First-principles data

Compound & Symmetry & Case & Theory & Remark & Result \\
\hline
gaseous SnEt4 & - & name: tetraethyltin & ωB97X-D3(BJ) & - & net Hirshfeld charge on the Sn atom 0.48 e; Hirshfeld partial charge of each Et group -0.12 e \\
cleavage of the Si–N bond by aqueous OH⁻ in the Si(OH)$_3$-NHCH$_3$ cluster model of SiCN & - & 3 additional explicit water molecules, 1 M etchant, associative mechanism & ωB97M-V/SMD//B3LYP-D4 & this method missed its lab check; ωB97M-V's Si-N barriers are far below those from measured etch rates & overall free-energy barrier ΔG‡ (25 °C, largest climb from the reactants or any earlier minimum) 47.2 kJ mol⁻¹; decadic logarithm of the Eyring–Polanyi rate per bond in s⁻¹ at 25 °C with etchant at 1 mol dm⁻³ 4.5; per-bond log_10(k$_{TST}$/L mol⁻¹ s⁻¹) at 25 °C in the dilute limit 5.3 \\
amorphous Ga-Zn oxide (Ga:Zn = 5:1) & - & O atom (bonded to 3 Ga; 3.56 Å from the defect) at an O vacancy (charge +2; the missing O was bonded to 4 Ga; nearest metals Ga at 1.9 Å, Ga at 2.1 Å, Ga at 2.2 Å, Ga at 2.4 Å and Ga at 3.6 Å) & HSE06 on r²SCAN geometries & such values missed their lab check; a learned potential made the glass & ¹⁷O C_Q 5.50 MHz \\
amorphous InGaZnO4 (cooled at 270 K/ps) & - & Ga atom (with a share of the trapped electrons; neighbours O at 1.85, 1.92 and 1.96 Å; nearest metal In at 2.76 Å; 1.69 Å from the defect) at an O vacancy (charge 0; the missing O was bonded to 1 In, 1 Ga and 2 Zn; nearest metals Ga at 1.7 Å, In at 1.8 Å, Zn at 2.5 Å, Zn at 2.6 Å and Ga at 3.4 Å) & HSE06 on r²SCAN geometries & such values missed their lab check; a learned potential made the glass & C_Q (e²qQ/h) of ⁷¹Ga -20.5 MHz; electric field gradient asymmetry parameter 0.87 \\
LaOs$_2$Si$_2$ & I4/mmm & J ∥ [100] on (001), single crystal, Fuchs-Sondheimer-type diffuse surfaces with p = 0 & r²SCAN + a Boltzmann size-effect model & not checked against measurements; its bulk resistivity comes from a calculation that missed its lab check & ρ$_{film}$ (5 nm, 295 K) 51.1 micro-ohm cm; ρ$_{film}$ (10 nm, 295 K) 39.7 micro-ohm cm; ρ$_{film}$ (20 nm, 295 K) 33.2 micro-ohm cm \\
gaseous SnCl3(NMe2) & - & name: trichloro(dimethylamido)tin & ωB97X-D3(BJ) & - & net Hirshfeld charge on the Sn atom 0.58 e; lowest net atomic charge on Cl from Hirshfeld population analysis -0.18 e; most positive chlorine Hirshfeld atomic charge -0.16 e; Hirshfeld charge on the NMe2 ligand -0.07 e \\
reaction Ru(chd)(CO)* → Ru(CO)* + chd* on Al-terminated RuAl(100) & - & chd: 1,3-cyclohexadiene & r²SCAN+rVV10//rev-vdW-DF2 & the same calculation in rev-vdW-DF2 missed its lab check; only an estimate, as no saddle converged & forward barrier E$_a$,fwd, referenced to the adsorbed reactant 2.18 eV \\
an O vacancy holding two H in amorphous In-Ga oxide (In:Ga = 1:5) & - & - & HSE06 & a learned potential made the glass; not checked against measurements & standard deviation among sites of the lowest barrier to a single H jump between cations, q = 0 0.38 eV; site-to-site variation (1σ) in the lowest single-hop activation barrier for 2 metal–H → metal–H + hydroxyl with net charge 0 0.37 eV; site-to-site standard deviation of the minimum single-hop activation energy for 2 M–H → H$_2$ (q = 0) 0.29 eV \\
an isolated pair of neutral Sn and Bi atoms & - & lowest electronic state found & scalar-relativistic r²SCAN & - & HOMO eigenvalue at an interatomic distance of 0.4 Å -4.81 eV; HOMO eigenvalue at an interatomic distance of 0.45 Å -4.14 eV; HOMO eigenvalue at an interatomic distance of 0.5 Å -3.73 eV; HOMO eigenvalue at an interatomic distance of 0.6 Å -3.56 eV; HOMO eigenvalue at an interatomic distance of 0.7 Å -1.82 eV; HOMO eigenvalue at an interatomic distance of 0.8 Å -1.62 eV \\
gaseous SiF(NMe2)3 & - & name: tris(dimethylamino)fluorosilane & ωB97M-V without VV10//ωB97X-D3(BJ) & not checked against measurements & isotropic static electronic polarizability 18.5 Å^3 \\
OH-terminated α-cristobalite SiO$_2$(101) bearing 4.9 single Si–OH groups per square nanometer & - & surface O atom (bonded to Si, and to Si of the adsorbate; 0.4 Å below the adsorbate-free surface's top heavy atom) beside the adsorbed product of the step O-Si(nPr)Cl2* + H2O → O-Si(nPr)Cl(OH)* + HCl (earlier: Si(nPr)Cl3 binds at O-H and loses Cl as HCl), 0.61 nm⁻² coverage & HSE06 ΔSCF on r²SCAN+rVV10 geometries & its lab check passed, but had no case like this; the product may have lower forms & O 1s core-level binding energy (CLBE, from the surface's pre-adsorption vacuum level, aligned to one measured peak) 537.79 eV; O 1s binding energy shift relative to the substrate peak -0.16 eV \\
a-InGaZnO (In:Ga:Zn = 3:2:1) & - & O atom (bonded to 3 In; 3.24 Å from the defect) at interstitial H (charge -1; as H on metal; nearest metals In at 1.7 Å, Zn at 2.8 Å, In at 3.1 Å, Ga at 3.2 Å and Ga at 3.2 Å) & HSE06 on r²SCAN geometries & such values missed their lab check; a learned potential made the glass; usually not the lowest form at this charge & ¹⁷O C_Q 5.13 MHz \\
the reaction H2* → 2 H* on Mo(321) precovered with 10.8 O per nm² & - & 1.11 nm² cell & r²SCAN+rVV10//rev-vdW-DF2 & the same calculation in rev-vdW-DF2 missed its lab check on clean surfaces' barriers & reverse activation energy relative to the separately adsorbed products 1.28 eV; saddle-point energy with respect to the gaseous reactant -0.40 eV; TS energy shift, covered minus clean surface, gas-referenced 0.16 eV \\
the reaction Co(CH2CHCH2)(CO)3* → Co(CH2CHCH)(CO)3* + H* on Co/Si-terminated CoSi(100) precovered with 14.1 Si per nm² & - & 1.56 nm² cell & harmonic transition-state theory on r²SCAN+rVV10//rev-vdW-DF2 & the same calculation in rev-vdW-DF2 missed its lab check on clean surfaces' barriers; the surface itself rearranges; an adsorbed state may be short-lived; the slab's lower magnetic state isn't used; may be too fast, as any rise to the separated fragments isn't counted & log10 of the backward rate constant in site⁻¹ s⁻¹ at 300 °C and unit coverages -2.2 \\
the gas-phase ion-pair formation e⁻ + c-C3F6 → C3F5⁺ (SMILES F[C]1C(F)(F)C1(F)F) (rearranged) + F⁻ + e⁻ & - & parent molecule: hexafluorocyclopropane & PBE0-D3(BJ)//ωB97X-D3(BJ) & not checked against measurements & thermodynamic threshold energy at 0 K 8.22 eV \\
ZrCl$_4$ on fluorinated m-HfO$_2$($\bar{1}$11), surface F density 18.3 × 10¹⁴ cm⁻² & - & molecular adsorption, coverage 0.76 nm⁻² & r²SCAN+rVV10 & partly dissociated, with a bond stretched by over 18%; the surface is metastable, as it has a lower form & min. d(Zr–F), adsorbate Zr to surface F 2.17 Å; min. d(Cl–Hf), adsorbate Cl to surface Hf 2.53 Å; largest change in zirconium-chlorine bond length on adsorption 0.516 Å \\
disordered RuO2 layer on Ru(0001), with 3.8 OH per nm² (a model of ruthenium's native oxide) & - & reaction O-H* + SiMe3(NMe2) → O-SiMe3* + HNMe2 (SiMe3(NMe2) = (dimethylamino)trimethylsilane), 1.57 nm² cell & r²SCAN+rVV10 & one patch of a glass that a learned potential made; other bonds change too & interatomic distance across the newly formed Si–O bond in the relaxed product 1.68 Å \\
tin at the (11$\bar{2}$2)[1$\bar{1}$00] symmetric tilt grain boundary in hcp ruthenium & - & Ru-site substitution at the site of greatest compression, GB area per solute 0.95 nm² & r2SCAN & this method missed its lab check & solute segregation energy, referenced to a substitutional site in bulk Ru (negative values favour segregation) -0.02 eV \\
bimolecular oxidative-addition reaction between Co(CO)$_3$(g) and NH$_3$(g) producing CoH(NH$_2$)(CO)$_3$(g) & - & - & ωB97X-D3(BJ) & - & Hirshfeld partial charge on the Co atom of the first reactant 0.06 e; bond distance d(N–H) (reactant 2, reacting bond) 1.01 Å; second-reactant Mayer bond order for the N–H bond that undergoes reaction 1.00; q(N) (Hirshfeld, second reactant) -0.33 e \\
polar orthorhombic Hf$_{0.5}$Zr$_{0.5}$O$_2$ with Ce substituting for 6.25% of the cations & - & (001) film with ε$_{xx}$ = ε$_{yy}$ = +2% in the film plane, one Hf$_{15}$Zr$_{15}$Ce$_2$O$_{64}$ SQS supercell, homogeneous reversal via space group Pbcm, O atoms traversing the cation planes & HSE06 on r²SCAN+rVV10 geometries & - & calculated bandgap (at the transition state) 3.60 eV \\
a-SiCN:H with 21 at.% H (modeled as Si$_{46}$N$_{32}$C$_{26}$H$_{28}$) & - & one He atom, most stable site in a single supercell, center 2.59 Å from the nearest unperturbed host atom, shortest guest–host distance d(He–H) = 2.59 Å & PBE0-D3(BJ) on r²SCAN+rVV10 geometries & not checked against measurements; the glass is a bond-switching model & ΔE$_{sol}$ (free gas → dissolved state, negative if exothermic) -0.05 eV \\
orthorhombic Hf$_{0.5}$Zr$_{0.5}$O$_2$ slab between the (111) surfaces of two TiN electrodes, with a further 5.6 O atoms per square nanometre & - & model's 4 Zr atoms bonded to eight O in the orthorhombic Hf0.5Zr0.5O2 in a stack & PBEsol on r²SCAN geometries & atoms' shifts narrowly missed their lab check; one small model of the interface; the oxide has a head-to-head domain wall; the shift's zero is unsure by a few tenths of an eV & mean initial-state Zr 3d binding-energy shift (relative to the mean line 3 to 5.5 Å from the metal in the orthorhombic Hf0.5Zr0.5O2) 0.05 eV; lowest initial-state Zr 3d binding-energy shift (relative to the mean line 3 to 5.5 Å from the metal in the orthorhombic Hf0.5Zr0.5O2) -0.54 eV; highest initial-state Zr 3d binding-energy shift (relative to the mean line 3 to 5.5 Å from the metal in the orthorhombic Hf0.5Zr0.5O2) 0.29 eV \\
gas-phase reaction AgCl(N2) → AgCl + N2 & - & - & PBE0-D3(BJ) & not checked against measurements & BDE at 298 K 51.9 kJ mol⁻¹; entropy of reaction, ΔS$_{rxn}$ (T = 298 K, P = 1 bar) 128 J/(mol K) \\
H/Si(100)-(2×1) with H-Si-Si-H dimers & - & etch step (*Si)2(*SiH)SiF + HF(g) → (*Si)2SiF2 + *SiH2 (HF breaking the Si-Si dimer bond; doped with P; P in place of a subsurface Si, two bonds from the site), 1.18 nm² slab model & rev-vdW-DF2//r²SCAN+rVV10 & r2SCAN+rVV10 missed its lab check on barriers; a state is metallic, and so sensitive to the k-mesh; for very heavy doping, and the dopant's effect is uncertain by about 0.1 eV & activation energy from the adsorbed state 1.41 eV; transition-state energy relative to the separated reactants 1.06 eV; reverse activation barrier 2.31 eV \\